a free-standing (-111) film of 5 cation layers cut from monoclinic (P21/c) ZrO2, with 3 H2O taken up on each face per 44 Å² cell by LDA on r²SCAN+rVV10 geometries (remark: the same calculation in r2SCAN+rVV10 missed its lab check) => surface energy (mean of both faces, relative to the crystal and free H2O at 0 K) -0.4 J m⁻², adsorption energy per H2O relative to the bare film (negative if favorable) -1.547 eV
slab model of the orthorhombic Pbcn Hf0.5Zr0.5O2 (010) surface (free-standing, 6 cation layers), pristine surface, alternating planes of hafnium and zirconium, indexed using lattice parameters 4.9, 5.7 and 5.2 Å by HSE06 on r²SCAN+rVV10 geometries (remark: not checked against measurements) => surface energy (mean of both faces) 1.3 J m⁻², E − E(bulk monoclinic P21/c) 439.3 meV per cation, E(parent bulk) − E(monoclinic P21/c bulk) 84.1 meV per cation, absolute difference in E_vac between the top and bottom surfaces 0.31 eV